Calculated properties

At the r2SCAN ΔSCF on HSE06 geometries level, a Si atom (bonded to 2 O at 1.63 to 1.64 Å and 2 Si at 2.28 to 2.33 Å; 1.8 Å from the defect's centre; 0.8 Å into the Si from the interface) at a regular Si-Si bond with added H (charge +1; 1.1 Å into the Si from the interface) in a stack of model 3 of the SiO2/Si(001) interface (remark: atoms' shifts narrowly missed their lab check; one small model of the interface; the named bond stays whole, and another breaks; the frozen core made Si's shifts 12% too large in test molecules) shows a Si 2p BE shift (zero at the mean line inside defect-free Si) of 2.18 eV. According to PBEsol ΔSCF on HSE06 geometries, a Si atom (bonded to 2 O at 1.64 to 1.68 Å, 1 N at 1.76 Å and 1 C at 1.92 Å; 1.8 Å from the defect's centre; 2.2 Å into the amorphous SiO2 from the interface at the Si face (0001) of 4H-SiC) at an O vacancy (charge +2; 2.0 Å into the amorphous SiO2 from the interface at the Si face (0001) of 4H-SiC) in a stack of nitrided SiO2 film on the polar 4H-SiC surfaces (remark: atoms' shifts narrowly missed their lab check; one small model of the interface; atoms move off their sites; the frozen core made Si's shifts 12% too large in test molecules; includes this model's interface dipole) has a Si 2p core-level shift relative to the mean binding energy inside defect-free 4H-SiC of 1.93 eV, a ΔE_init(Si 2p) relative to the mean binding energy inside defect-free 4H-SiC of 1.36 eV and a Si 2p CLS, final-state part (ref. mean line inside defect-free 4H-SiC) of 0.57 eV.